Simulation summary

1. CH3CHI adsorbed on Ru(0001) precovered with 2.9 PF3 per nm², 1.02 nm² cell: rev-vdW-DF2 (remark: an adsorbed state may be short-lived) shortest H-Ru distance (adsorbate H, surface Ru) 1.99 Å, shortest I-Ru distance (adsorbate I, surface Ru) 2.66 Å, maximum C-H bond length within the adsorbate 1.22 Å, carbon–carbon bond length in the adsorbate 1.42 Å, d_C–I of the adsorbed species 2.09 Å